Computed values

hydroxylated anatase TiO2(001), with 4.7 terminal OH per nm², after replacing 4.7 OH per nm² by F, 1.28 nm² cell by r2SCAN+rVV10 -> vacuum potential energy step change from the unmodified surface, relative to the deep-slab potential 0.94 eV
diffusion of the Ni self-interstitial in bulk NiAl by RPBE (remark: the same calculation in r2SCAN missed its lab check) -> migration activation energy 0.18 eV
rutile cell of 8 TiO₂ formula units in which 1 Al and 1 Ta occupy Ti sites, lowest-energy configuration found, (001) film under +2% biaxial strain, space group Cm by r2SCAN+rVV10 (remark: not checked against measurements) -> mean distance between titanium and its coordinating neighbours 1.955 Å, shortest Ti bond length 1.805 Å, CN_eff(Ti) 5.7, largest Ti displacement magnitude u_max from ideal positions 0.18 Å, mean distance between aluminum and its coordinating neighbours 1.931 Å, shortest Al bond length 1.893 Å
gaseous NFBr2, name: dibromofluoroamine by binary-encounter-Bethe (BEB) theory on Hartree-Fock orbitals with an ωB97M-V threshold (remark: not checked against measurements) -> peak value of the total electron ionisation cross-section Q_ion 9.78 Å², E(σ_max) for electron-impact ionization 76 eV
bare tungsten(110), reaction Mo(NtBu)2(NMe2)2 → Mo(NtBu)(NMe2)2* + NtBu* (Mo(NtBu)2(NMe2)2 = bis(tert-butylimido)bis(dimethylamido)molybdenum) at a full inhibitor layer of acetic acid (bound by AcOH → C2H3O2* + ½ H2; 7.4 per nm²), less one molecule per cell,, simulation cell cross-section 1.48 nm² by r2SCAN+rVV10 (remark: not checked against measurements; a surface atom is drawn up, over an unknown barrier; from a constrained structure, not a true saddle; the inhibitors move aside, over an unknown barrier) -> energy of the transition state with respect to the separated reactants 8.14 eV, energy barrier with respect to the adsorbed state 8.75 eV, ΔE‡ shift of the TS level by the inhibitor (inhibited − uninhibited, best site on each) 13.32 eV
the reaction CH2CH* → C2H2* + H* on Sc/Si-terminated ScSi(010) (axes c < a < b) by r2SCAN+rVV10//rev-vdW-DF2 (remark: not checked against measurements; the program warned about an electronic state) -> reaction energy with each species adsorbed separately 0.13 eV
the aqueous cleavage of the Ge-O bond of Ge(OH)F2-OGe(OH)3 (a cluster model of GeO2) by HCl, 3 further explicit waters, etchant at 1 mol/L, its parts already together, associative path by ωB97M-V/SMD//B3LYP-D4 (remark: this method missed its lab check) -> Gibbs energy of activation at 25 °C taken as the largest increase from the reactants or any preceding minimum 25.6 kJ mol⁻¹, log10(k_Eyring/s⁻¹) per bond at 25 °C with 1 mol/L pre-associated etchant 8.3
SiOCH, modeled as methylated amorphous SiO₂ with 2.8 Si-CH₃ and 1.4 OH per nm², reaction C4H10O3P* + H2O → BuPO3H2 + OH* at a full inhibitor layer of butylphosphonic acid (bound by BuPO3H2 + OH* → PC4H10O3* + H2O; 0.7 per nm²), simulation cell cross-section 1.45 nm² by rev-vdW-DF2//r2SCAN+rVV10 (remark: r2SCAN+rVV10 missed its lab check on layers' densities and losses; one patch of a glass that a learned potential made; the products lie above the transition state; the saddle covers only an earlier part of the step; the slab may have a lower form) -> energy barrier with respect to the adsorbed state 0.63 eV, energy of the transition state with respect to the separated reactants 0.09 eV
the gas-phase ion-pair formation e⁻ + AsOCl2 → AsOCl⁺ + Cl⁻ + e⁻ by CCSD(T)//ωB97X-D3(BJ) (remark: not checked against measurements) -> thermochemical onset at 0 K 8.48 eV
Ti₅Al₂C₃ MAX phase by r2SCAN -> a (hexagonal axes) 3.063 Å, cell dimension c referred to hexagonal axes 48.525 Å
a free-standing (100) film of 6 cation layers cut from polar orthorhombic (Pca21) ZrO2, polar axis c, at +1.5% biaxial strain, bare by r2SCAN+rVV10 (remark: not checked against measurements; it may have no barrier to the lower form; only metastable) -> cation layer 1–2 spacing (surface layer = 1, avg. of both sides) 2.641 Å, cation layer 2–3 spacing (surface layer = 1, avg. of both sides) 2.634 Å, cation layer 3–4 spacing (surface layer = 1, avg. of both sides) 2.628 Å
reaction AlF₃(g) + SiHCl₃(g) → Al(SiCl₃)F₂(g) + HF(g) by r2SCAN-D4//ωB97X-D3(BJ) (remark: not checked against measurements) -> ΔH of reaction at 298 K 173.7 kJ mol⁻¹
second intermediate along the reaction coordinate for Si–O cleavage by HF₂⁻ in water (SiO₂ modeled as a Si(OSiH₃)₂(OH)-OH cluster), 3 further explicit waters, etchant at 1 mol/L, associative path; at this point: adduct by B3LYP-D4/C-PCM -> Si–O distance to the leaving group 1.877 Å, length of the new Si-F bond 1.721 Å, angle subtended at the central atom by the added group and the leaving group 176 degrees
bare molybdenum(110), MoCl5 adsorbed on a full inhibitor layer of acetone (bound by acetone → C3H5O* + ½ H2; 4.6 per nm²), less one molecule per cell,, lateral cell area 1.54 nm², under 10 Pa of gas by transition-state theory on rev-vdW-DF2//r2SCAN+rVV10 (remark: not checked against measurements; the inhibitors move aside, over an unknown barrier; with estimated vibrations) -> log10 of the equilibrium fractional coverage by the intact molecule at 400 °C, ignoring reactions 0.0
tungsten substituted for one silicon atom 4.2 Å beneath the silicon-terminated (011) surface of RhSi with the MnP-type structure, b < a < c setting by r2SCAN+rVV10 on rescaled rev-vdW-DF2 geometries (remark: the same calculation in rev-vdW-DF2 missed its lab check on pure metals; a whole plane shifted sideways, so it may depend on the slab's size) -> E_sub (W replacing Si, solid W and Si as references) 3.63 eV
beta-Si₃N₄, Oᵢ-P_Si, charge -1, atom: O with 1 P at 1.49 Å, part of the defect by PBEsol ΔSCF on r2SCAN geometries (remark: such values missed their lab check) -> ΔEB(O 1s) relative to O_N (q = +1) -4.39 eV